When CuPt-ordered GaAlAs2 in R3m is calculated with PBEsol, the formation energy from the elements is -0.37 eV atom⁻¹.
When C54-titanium disilicide is calculated with LDA (remark: doubtful: it includes the strain energy of another functional's geometry), the formation energy from the elements is -0.62 eV atom⁻¹. In experiments on TiSi2 (Fddd), the formation enthalpy is -42.9 kcal/mol (orthorhombic).
We ran PET-OMAD-S (machine-learned potential) on neutral V_Cu in CuGeAs in F-43m (24-atom host supercell, chemical potentials taken from the elemental phases) and found that its formation energy is 0.06 eV.
We ran PW91 on a (100) slab of Zr6CN5 in C2/m (9.7 Å thick) (remark: doubtful: it includes the strain energy of another functional's geometry) and found that its specific surface energy is 2.56 J/m2.
We ran PBEsol on the (100) surface of InGa2N3 in Cmc21 (14.9 Å film) and found that its specific surface energy is 1.75 J/m2.
When neutral V_Mn in B20 manganese monosilicide in P213 (Mn-rich limit, 32-atom supercell) is calculated with PET-OMat-S (machine-learned potential), the formation energy is 1.86 eV.
When NaLi2N3C3O3 in Cm is calculated with PBE, the Hill shear modulus is 6.77 GPa, the VRH-averaged elastic modulus E is 18.10 GPa, the maximum zone-centre phonon frequency ω_max of the modelled cell is 2249 1/cm, the mixing enthalpy with respect to R3m NaNCO and R3m LiNCO is 5.043 meV atom⁻¹, the polycrystalline Poisson's ratio ν (Hill average) is 0.336 and the longitudinal wave velocity of the polycrystalline aggregate is 3.912 km/s.
We ran rev-vdW-DF2 on neutral V_Al (site 2 of 3) in D023 zirconium trialuminide in I4/mmm (Al-rich limit, 40-atom supercell) (remark: doubtful: it includes the strain energy of another functional's geometry) and found that its formation energy is 2.31 eV.
We ran r²SCAN on Na4CuPdF8 in P-1 and found that its total magnetic moment per atom is 0.07 μB/atom.
When Pb4Se3S in Pm-3m is calculated with PBE, the Hill shear modulus is 27.21 GPa, the VRH-averaged elastic modulus E is 68.62 GPa, the mixing enthalpy with respect to Fm-3m PbS and Fm-3m PbSe is 9.247 meV atom⁻¹, the polycrystalline Poisson's ratio ν (Hill average) is 0.261, the longitudinal wave velocity of the polycrystalline aggregate is 3.296 km/s and the polycrystalline transverse sound velocity is 1.874 km/s.
We ran PBEsol on the (110) surface of OsRhAl2 in Fm-3m (4.2 Å film) and found that its work function Φ is 4.91 eV.
We ran PBE on a neutral Hf interstitial in Hf5Al2C3 in R-3m (30-atom cell) and found that its displacement d_max of the most displaced host atom is 2.545 Å.
We ran HSE06 on an atomically thin sheet of GeBiSbTe4 in R3m (1L) and found that its theoretical minimum direct band gap is 1.243 eV. In experiments on bulk GeBiSbTe4 (trigonal, R-3m), the band gap is 0.2 eV.
When a (10-11) slab of BaMg2Sb2 in P-3m1 (11.2 Å thick) is calculated with PBE, the specific surface energy is 0.63 J/m2.
We ran LDA on an atomically thin sheet of HfZrVSe6 (remark: doubtful: it includes the strain energy of another functional's geometry) and found that its E_mix (reference: Hf2VSe6 and Zr2VSe6 sheets of the same type) is -0.152 meV atom⁻¹.
When a (100) slab of GeSnO4 in Cmmm (13.1 Å thick) is calculated with revTPSS, the conduction band minimum below the vacuum level is 7.24 eV.
We ran PBEsol on the (010) surface of alpha-ZrSi in Pnma (3.8 Å film) (remark: doubtful: it includes the strain energy of another functional's geometry) and found that its specific surface energy is 2.11 J/m2.
We ran LDA on neutral O_i in C-type lanthanum oxide (La-rich limit, 40-atom supercell) (remark: doubtful: it includes the strain energy of another functional's geometry) and found that its formation energy is 5.84 eV.
When FeCo4 in I4/mmm is calculated with SevenNet-0 (machine-learned potential) (remark: without LO-TO splitting), the highest-frequency Γ mode without LO–TO splitting is 313 1/cm.
We ran rev-vdW-DF2 on an atomically thin sheet of NbBiCl in P3m1 (4 ML) and found that its cleavage energy is 0.30 J/m2.
We ran PET-OMat-S (machine-learned potential) on the (10-10) surface of 2H-SiC in P63mc (10.7 Å film, hydrogen-capped) and found that its surface formation energy with respect to the bulk and H2 molecules is -0.151 J/m2.
We ran PBEsol on AlSnN2Br in I-4m2 (remark: doubtful) and found that its hole eff. mass (directional harmonic avg.) is 0.950 m₀.
When Hf2SnSiO8 in I-4m2 is calculated with PBE, the electron effective mass m* is 0.57 m₀.
When an atomically thin sheet of vanadium diselenide in P-3m1 (4 ML) is calculated with PBE+D3(BJ) (remark: not the ground state), the DOS near E_F (about ±0.2 eV) is 0.650 states/eV per atom, the spin polarization ratio near the Fermi energy is -2.82 % and the largest local spin magnetic moment μ_spin is 0.446 Bohr magnetons.